Zr6CB5 (space group C2/m), in the Zr6CN5 lattice by PBEsol => average DOS within approximately ±0.4 eV of the Fermi level 0.429 states/eV per atom
Au3Cu5Sn8 (space group Pm), +2% uniaxial strain along [001] by r²SCAN => average DOS within approximately ±0.4 eV of the Fermi level 0.309 states/eV per atom
Ni9CoFeMn (space group P4mm) by PBE => average DOS within approximately ±0.4 eV of the Fermi level 1.064 states/eV per atom, spin polarisation of the electronic states near the Fermi level -51.19 %, maximum local spin moment 3.233 μ_B
Fe3Pt4Ni5 (space group Pmmm), +2.4% uniaxial strain along [001] by PW91 => average DOS within approximately ±0.4 eV of the Fermi level 0.923 states/eV per atom, spin polarisation of the electronic states near the Fermi level -49.42 %, maximum local spin moment 2.966 μ_B
Si7C4Ge3 (space group R3m), at a pressure of 1.5 GPa by GFN1-xTB (tight binding) => average DOS within approximately ±0.4 eV of the Fermi level 0.259 states/eV per atom
bcc Sb by rev-vdW-DF2 (remark: doubtful) => average DOS within approximately ±0.4 eV of the Fermi level 0.607 states/eV per atom
SnVSe4 (space group P2/m), uniaxially strained by -4.5% along [010] by LDA => average DOS within approximately ±0.4 eV of the Fermi level 0.542 states/eV per atom, maximum local spin moment 0.758 μ_B
Ta2WMoSe8 (space group P3m1), -0.75% uniaxial strain along [11-20] by LDA => average DOS within approximately ±0.4 eV of the Fermi level 0.360 states/eV per atom
W2VTiN2 (space group C2) by LDA => average DOS within approximately ±0.4 eV of the Fermi level 0.452 states/eV per atom
HfSTe (space group P3m1) by r2SCAN+rVV10 => average DOS within approximately ±0.4 eV of the Fermi level 0.169 states/eV per atom
VTiNb2O8 (space group Cm), -1.6% (001) biaxial strain by PBE => average DOS within approximately ±0.4 eV of the Fermi level 0.364 states/eV per atom, spin polarisation of the electronic states near the Fermi level 66.67 %, maximum local spin moment 1.614 μ_B
VLi2Se2 (space group P-4m2), spin-restricted by LDA => average DOS within approximately ±0.4 eV of the Fermi level 1.077 states/eV per atom, ΔE with respect to the FM-initialized state 386.2 meV per V atom